DFT results

With LAK on r²SCAN geometries, we obtain for a Ga atom (bonded to 4 O; 3.89 Å from the defect) at interstitial H (charge -1; as H on metal; nearest metals Zn at 1.5 Å, Ga at 2.5 Å, Ga at 2.7 Å, In at 2.9 Å and Ga at 3.0 Å) in amorphous InGaZnO4 (cooled at 3 K/ps) (remark: such values missed their lab check; a learned potential made the glass; usually not the lowest form at this charge; includes a lasting rearrangement of the glass) a C_Q (e²qQ/h) of ⁷¹Ga of -17.4 MHz.
With r²SCAN on r²SCAN+rVV10 geometries, we obtain for the adsorbed product of the step O-H* + O-HfCl3* → (O)2HfCl2* + HCl (earlier: HfCl4 binds at O-H and loses Cl as HCl) on α-cristobalite SiO₂(101) surface with 4.9 single silanol groups per nm² (adsorption density 0.61 nm⁻²) (remark: the product may have lower forms) an adsorbate-induced VL shift vs. the surface before adsorption of 0.12 eV.